Calculated properties

Calculations on the (103) triclinic ScTi₉N₉ surface [P1̄, No. 2] with r²SCAN yield a surface energy per unit area of 1.55 J m⁻².

Calculations on the (20-23) surface of Re2C [P63/mmc] with r²SCAN yield a surface energy per unit area of 3.95 J m⁻².

Calculations on the (213̄0) hexagonal Sc₇P₃ surface [P6₃mc, No. 186] with r2SCAN+rVV10 yield a surface energy per unit area of 1.61 J m⁻².

Calculations on the (110) surface of MnGa2Se4 [I-4] with r²SCAN (remark: may be polar) yield a surface energy per unit area of 0.56 J m⁻².

Calculations on the (110) surface of Cu6TaNbTe8 [P-4m2] with r2SCAN+rVV10 yield a surface energy per unit area of 0.56 J m⁻².

Calculations on the (0001) surface of ZrNbGa [P63/mmc] with r²SCAN yield a surface energy per unit area of 2.14 J m⁻².

Calculations on the (101̄1) kappa-Zr₉Mo₄B surface with r²SCAN yield a surface energy per unit area of 2.15 J m⁻².

With r2SCAN+rVV10, we obtain for the (021) orthorhombic Ba₂In₂Se₅ surface [Pbca, No. 61] (remark: perhaps lowered by a distortion) a surface energy per unit area of 0.61 J m⁻².